DFT results

Calculations on Cd2TeS (space group P3m1) with Boltzmann equation in r2SCAN+rVV10 yield a proportion of κL due to wave-like phonon tunnelling at 300 K (Boltzmann equation, r2SCAN) of 1.29 %, a lattice thermal conductivity anisotropy ratio κ_max/κ_min at 300 K (BTE, r2SCAN) of 1.32, a minimum over directions of the lattice thermal conductivity κl at 300 K from r2SCAN Boltzmann transport of 3.06 W/(m K), an average phonon linewidth-to-frequency ratio at 300 K from the Boltzmann transport equation with r2SCAN of 2.39 % and an isotropic average of the lattice thermal conductivity tensor at 300 K (Boltzmann transport, r2SCAN meta-GGA) of 3.72 W/(m K).
Calculations on CuMg2InS4 (space group I-42m) with hybrid DFT (HSE06) yield an enthalpy of formation of -1.1 eV per atom.